Simulation summary

Compound; Symmetry; System; Functional; Work function [eV]; experiment
L10 MnPd; P4/mmm; (212) surface; DFT (r2SCAN); 4.22; -
Sr₄GaSb(011) surface; No. 62; -; r2SCAN+rVV10; 2.50; -
Y₃SiN₂(011) surface; No. 59; -; r2SCAN+rVV10; 2.71; -
Ni₅Zn(151) surface; No. 65; -; DFT (r2SCAN); 4.63; -
SrPt₄Si₄(310) surface; No. 97; -; DFT (r2SCAN); 4.02; -
Mn2Fe3Al3; Immm; (010) surface; DFT (r2SCAN); 4.25; -
La₂Au₅Ge₃(101) surface; No. 72; -; DFT (r2SCAN); 4.02; -
CeIr₃(011̄5) surface; No. 166; -; DFT (r2SCAN); 3.92; -
Ti3NiC; Cmcm; (130) surface, no spin; DFT (r2SCAN); 4.11; -
ThFeIr₂(112) surface; No. 123; -; DFT (r2SCAN); 2.91; -
ScNiRu(013) surface; No. 74; ISPIN = 1; DFT (r2SCAN); 3.88; -
face-centered cubic Li(110) surface; -; -; DFT (r2SCAN); 3.02; Li (bcc, Im-3m): work function = 2.93 eV (298 K)
Ti₄MoIr₃(114) surface; No. 139; -; DFT (r2SCAN); 4.57; -
alpha-Zr; P63/mmc; (10-11) surface; DFT (r2SCAN); 3.81; Zr (P63/mmc): work function = 4.21 eV (polycrystal, thermionic)
Dy4RuTe; Pnma; (100) surface; DFT (r2SCAN); 2.86; -
Ta₃WRu(110) surface; No. 63; -; DFT (r2SCAN); 4.07; -